Simulation summary

Calculations on LuSn2Zn (P4/nmm) (r2SCAN-optimized geometry) with r2SCAN + SOC yield a ⟨vF⟩ of 8.64 ×10⁵ m/s.
With r2SCAN, we obtain for oxygen vacancy with incorporated hydrogen near the interface between amorphous Al2O3 and the amorphous SiO2 beneath it (d_int = 0.6 Å (in a-Al2O3, from interface #1)) (remark: one site in one model; the glass itself may hold the carrier; the passivant doesn't stay bonded at the defect; includes a wider rearrangement of the stack; an unsure charge correction; its depth differs with its charge; the same calculation in HSE06 missed its lab check) a +3/+1 CTL referenced to the VBM of amorphous Al2O3 of 0.58 eV.
Calculations on solid Al2(C5H10N)2H4 (C5H10N has SMILES C1CC[N-]CC1) (P21/c molecular crystal with 2 formula units in the primitive unit cell) with r2SCAN+rVV10//rev-vdW-DF2 (remark: the same calculation in rev-vdW-DF2 missed its lab check on differences between like compounds; melting and decomposition are ignored; a very soft mode may overstate the entropy and pressure) yield a log10 VP (Pa, 25 °C) of -1.9, a log10 VP (Pa, 75 °C) of 0.7, a log10 VP (Pa, 125 °C) of 2.6, a log10 VP (Pa, 175 °C) of 4.1 and a solid–vapour equilibrium temperature at 1 Torr of 385 K.
Calculations on the polar Pca2₁ phase of Hf0.5Zr0.5O2 with 9.38 cat.% Co and compensating vacancies on 4.69% of O sites (fully relaxed (zero stress), one Zr15Hf14Co3O61 SQS realization, single ferroelectric domain, Voigt axes 1 ∥ long lattice vector and 3 ∥ P counted from fluorite) with r2SCAN+rVV10 (remark: not checked against measurements) yield an elastic modulus C11 of 323 GPa, an elastic modulus C22 of 368 GPa, an elastic modulus C33 of 366 GPa, an elastic modulus C23 of 127 GPa, an elastic modulus C13 of 111 GPa and an elastic modulus C12 of 139 GPa.
With HSE06 on r2SCAN geometries, we obtain for an O atom (neighbours Ga at 1.86 Å (which has 4 O), Zn at 1.98 Å (2 O), Zn at 2.01 Å (5 O), In at 2.30 Å (5 O); 3.09 Å from the defect) at an O vacancy (charge +1; the missing O was bonded to 2 In, 1 Ga and 1 Zn; nearest metals Zn at 1.7 Å, Ga at 1.9 Å, In at 2.3 Å, In at 2.7 Å and Zn at 3.8 Å) in low-density amorphous InGaZnO4 (5.53 g/cm³) (remark: a learned potential made the glass; this form is never the stable one in HSE06) a l = 0 component of the spin population in the atom's PAW augmentation sphere of 0.005 electrons and a p-orbital spin population in the atom's PAW sphere of 0.055 electrons.
With HSE06 on r2SCAN geometries, we obtain for an O atom (neighbours Ga at 1.89 Å (which has 5 O), Ga at 2.00 Å (6 O), In at 2.12 Å (4 O), Ga at 2.25 Å (6 O); 4.35 Å from the defect) at an O vacancy holding one H (charge 0; as H on metal; the missing O was bonded to 3 Ga; nearest metals Ga at 1.8 Å, Ga at 1.9 Å, Ga at 2.2 Å, Ga at 3.3 Å and In at 3.9 Å) in amorphous In-Ga oxide (In:Ga = 1:5) (remark: not checked against measurements; a learned potential made the glass; the structure isn't a minimum in HSE06; this form is never the stable one in HSE06) an oxygen-17 isotropic hyperfine coupling (HFC) of -87.0 MHz, a ¹⁷O hyperfine principal value (smallest in magnitude) of -68.0 MHz, a ¹⁷O hyperfine tensor eigenvalue of second-largest magnitude of -69.0 MHz and a principal ¹⁷O HFCC (largest in magnitude) of -125 MHz.
Calculations on gas-phase GeH2(SiH3) fragmenting into GeH(SiH3) and atomic hydrogen with PBE0-D3(BJ)//ωB97X-D3(BJ) (remark: not checked against measurements) yield a bond dissociation energy at 0 K of 2.56 eV.
Calculations on the recoil ejection of SiCl3 from the surface of Si0.5Ge0.5(100)-(2×1), with one H on each dimer atom, then modified (added HCl: 2.4 per nm²) (kick along the outward normal to the group SiCl3 as a whole, which has 1 Si-Ge bond to the surface and whose Si lies 1.08 Å below the highest atom, 1.22 nm² cell at 0 K, one trajectory after a recoil of 3.928 eV) with r2SCAN molecular dynamics yield a maximum atomic displacement in the slab as the SiCl3 clears the surface of 0.38 angstrom.
With binary-encounter-Bethe (BEB) theory on Hartree-Fock orbitals with an ωB97M-V threshold, we obtain for gaseous BCl3(OH2) (name: aquatrichloroboron) (remark: not checked against measurements) a total electron ionization (EI) cross-section maximum of 13.2 Å² and a position of the maximum in the electron ionisation cross-section of 74 eV.
With scalar-relativistic PBE0, we obtain for an isolated pair of neutral F and K atoms (lowest electronic state found, spin-unrestricted) (remark: unlike r2SCAN's) a N↑ − N↓ at 0.4 Å separation of 2.
Calculations on the polar Pca2₁ phase of HfO2 with 3.12 cat.% Ba and compensating vacancies on 1.56% of O sites (single-domain (001) epitaxial film at -3% in-plane biaxial strain, single Hf31BaO63 SQS, 1 ∥ long axis, 3 ∥ polarization defined relative to the fluorite phase) with r2SCAN+rVV10 (remark: not checked against measurements) yield an elastic modulus C11 of 478 GPa, an elastic modulus C22 of 382 GPa, an elastic modulus C33 of 420 GPa, an elastic modulus C23 of 153 GPa, an elastic modulus C13 of 149 GPa and an elastic modulus C12 of 212 GPa.
Calculations on the gas-phase reaction Hf(MeCp)H3 → Hf(MeCp)H2 + H with a collision-limit estimate on ωB97M(2)//PBE0-D3(BJ) (remark: not checked against measurements) yield a common logarithm of an upper bound on the high-pressure-limit rate constant in s⁻¹ at 200 °C of -19.4, a common logarithm of an upper bound on the high-pressure-limit rate constant in s⁻¹ at 300 °C of -13.0 and a common logarithm of an upper bound on the high-pressure-limit rate constant in s⁻¹ at 400 °C of -8.4.